Computed values

trigonal CaMg₂P₂ [P-3m1] / r2SCAN+rVV10 / ΔHf: -1.15 eV/atom